Task: estimate the HSE06 result for the (010) surface plane of CoNiB in Fdd2, #43 (9.2 Å film).
Answer: DOS within ~0.2 eV of E_F 0.407 states/eV per atom